Computed values

## C2H5 on Ru(0001) with 0.6 p-cymene nm⁻² preadsorbed, 1.59 nm² cell, cymene: p-cymene
rev-vdW-DF2 results
nearest surface Ru distance from adsorbate C: 2.17 Å
nearest surface Ru distance from adsorbate H: 1.94 Å
longest intra-adsorbate C-H bond length: 1.16 Å
length of the C–C bond in the adsorbed state: 1.54 Å